First-principles data

Within r²SCAN+rVV10, isolated Cu(ads) on biaxially strained Pt(111) (ε = −1.5%, compressive) (remark: the program warned about an electronic state) is found to have a distance to the nearest Pt atom (at its lowest site) of 2.47 Å, a height above the clean surface's outermost atom (at its lowest site) of 1.86 Å, a Bader charge (at its lowest site) of 0.40 e, a magnitude of its Hirshfeld spin moment (at its lowest site) of 0.00 μB and an energy in the hcp hollow less that in the fcc hollow of 0.063 eV.